DFT results

Crystal & Space group & Functional & Shear modulus (Hill average) [GPa] & Young's modulus (Hill average) [GPa] & Poisson's ratio (Hill average) & Vickers hardness (empirical estimate) [GPa] & Longitudinal speed of sound in a polycrystal [km/s] & Transverse speed of sound in a polycrystal [km/s] \\
\hline
orthorhombic BGaAl$_3$As$_5$ & Imm2 & GFN1-xTB (tight binding) & 30.80 & 81.44 & 0.322 & 4.651 & 5.163 & 2.646 \\